First-principles data

r2SCAN ΔSCF on r2SCAN+rVV10 geometries predicts that a surface Hf atom (bonded to 6 O, and to O of the adsorbate; 1.8 Å below the adsorbate-free surface's top heavy atom) beside intact adsorbed acetic acid on monoclinic HfO₂(1̄11) hydroxylated to 2.3 bridged and 2.3 terminal OH groups/nm² (coverage 0.76 × 10¹⁴ cm⁻²) (remark: its lab check passed, but had no case like this; at best metastable, as a reacted form is lower; less sure for a transition metal in a compound) has a Hf 4f7/2 CLS relative to the substrate component of 0.20 eV, an initial-state contribution to the Hf 4f7/2 core-level shift relative to the substrate peak of 0.12 eV and a core-hole screening contribution to the Hf 4f7/2 BE shift relative to the substrate signal of 0.08 eV.